Compound; System; Functional; Remark; Result
bare amorphous InGaZnO4; "surface In atom (bonded to 3 O, and to Ru of the adsorbate; 0.7 Å below the adsorbate-free surface's top heavy atom) beside intact adsorbed RuCp2, coverage 0.86 per nm²"; r2SCAN ΔSCF on r2SCAN+rVV10 geometries; "its lab check passed, but had no case like this; one small patch, and a learned potential made the glass; a bond of the surface opens"; "core-level In 3d5/2 binding-energy shift (relative to the substrate's own line) -0.39 eV; initial-state part of the In 3d5/2 shift (relative to the substrate's own line) -0.19 eV; final-state (screening) part of the In 3d5/2 shift (relative to the substrate's own line) -0.20 eV"
In2O3(111) (bixbyite, clean surface); "surface In atom (bonded to 6 O; 0.8 Å below the surface's top heavy atom)"; HSE06 ΔSCF on r2SCAN+rVV10 geometries; -; core-level In 3d5/2 binding-energy shift (relative to the substrate's own line) -0.55 eV
InP(100)-(2×2), ending in P dimers with one H each; "surface In atom (bonded to 4 P; 1.6 Å below the surface's top heavy atom; one of 8 alike)"; r2SCAN ΔSCF on r2SCAN+rVV10 geometries; its lab check passed, but had no case like this; "core-level In 3d5/2 binding-energy shift (relative to the substrate's own line) 0.09 eV; initial-state part of the In 3d5/2 shift (relative to the substrate's own line) -0.01 eV; final-state (screening) part of the In 3d5/2 shift (relative to the substrate's own line) 0.10 eV"
Cl-covered Si(100)-p(2×1) with all dimers doubly occupied (one Cl per dimer Si); "In atom (in C2H6In; bonded to 2 C, and to Cl of the surface) of reacted InMe3 (split into C2H6ClIn (with Cl from the slab, with no bond to the surface) and CH3 (on Si)), coverage 0.85 per nm²"; PBEsol ΔSCF on r2SCAN+rVV10 geometries; "not checked against measurements; other products may be lower"; core-level In 3d5/2 binding-energy shift (relative to In bonded to 3 C in gaseous InMe3) -0.19 eV